Calculated properties

Q: What does detailed balance with unit sticking on optB88-vdW//rev-vdW-DF2 give for N2 adsorbed on Co(0001) (remark: the same calculation in rev-vdW-DF2 missed its lab check on binding energies)?
A: The log10 of the desorption rate constant in s⁻¹ (200 °C) is 9.7, the log10 of the desorption rate constant in s⁻¹ (300 °C) is 10.6 and the log10 of the desorption rate constant in s⁻¹ (400 °C) is 11.2.